Within PBE, CrN (P-6m2) (-2.4% biaxial strain in the (11-20) plane) is found to have a strain normal to the (11-20) plane of 1.327 %.
Sn2PbSi5 (P-42m) was studied in PBEsol, where its lowest optical phonon at the zone centre (negative if imaginary) equals 51.11 cm⁻¹.